First-principles data

| Compound | Symmetry | System | Theory | Result |
|---|---|---|---|---|
| Y4Au3Li | P4/mmm | +1.2% biaxial strain in the (001) plane | LDA | V/N 22.5 Å^3/atom |
| BaSrCo₂Ga₂Sn₄ | Amm2 | in the BaSrPt₂Ga₂Sn₄ lattice | GGA-PBEsol | density of states N(E) averaged over approximately EF ± 0.2 eV 0.693 states/eV per atom |
| Ag₂CdTiSe₂Te₂ | Fmm2 | - | PET-OMAD-S (machine-learned potential) | GH 8.49 GPa; isotropic Young's modulus in the Voigt–Reuss–Hill (VRH) scheme 24.08 GPa; Hill-averaged Poisson ratio 0.418; polycrystalline P-wave velocity 3.227 km/s; polycrystalline shear wave velocity 1.213 km/s; θD from elastic constants 134.3 K |
| CaNiAsN | P4/nmm | - | r²SCAN | unit cell dimension a 3.691 Å; c-axis length 8.664 Å; mass density 5.282 g cm⁻³; average distance from each atom to its closest neighbor 2.062 Å |
| intermetallic HfZr₃Pd₆Ag₂ | I4mm | - | r²SCAN | ΔEf -0.66 eV per atom |
| intermetallic NiCuIn₄ | P4/mmm | in the NiAgIn₄ lattice | WC | density of states N(E) averaged over approximately EF ± 0.2 eV 0.405 states/eV per atom |
| Cu3TaS3Te | R3m | +1.12% shear strain between [0001] and [1-100] | HSE | theoretical band gap 2.47 eV |
| VB4 | Immm | - | HSE | bulk modulus K 276 GPa |
| TiWCoCu | Pmmm | -1% uniaxial strain along [001] | OFR2 | V/N 13.0 Å^3/atom |
| InAl3N4 | P3m1 | +2.4% biaxial strain in the (0001) plane, other dimensions held | GGA-PBEsol | theoretical band gap 1.42 eV |
| calcium zirconium chloride CaZrCl₆ | Fm3̄m | - | GW (G₀W₀@r2SCAN) | theoretical Eg^dir 6.214 eV |
| cadmium tin sulfide CdSnS₂ | R3̄m | in the PbSnS₂ lattice | HSE | theoretical band gap 0.96 eV |
| barium manganese oxide Ba₂MnO₃ | Immm | in the Sr₂MnO₃ lattice | PET-OMat-S (machine-learned potential) | frequency of the lowest Γ-point optical mode (negative values denote imaginary frequencies) -157.0 1/cm |
| copper arsenide Cu₄As | I4/m | +2.4% [110] uniaxial strain | r²SCAN | c-axis length 3.670 Å; mass density 8.689 g cm⁻³; average distance from each atom to its closest neighbor 2.545 Å; smallest first-neighbour distance of arsenic 2.549 Å; longest As–X distance (X = first-shell neighbor) 2.660 Å; mean transverse normal strain -0.892 % |
| Mg₄Te₃O | P4̄3m | - | rVV10 | frequency of the lowest Γ-point optical mode (negative values denote imaginary frequencies) 55.61 1/cm |
| BeZnSe2 | P-4m2 | +2% uniaxial strain along [001], other dimensions held | HSE06+BSE | refractive index at λ = 589 nm from the Bethe–Salpeter equation 2.746 |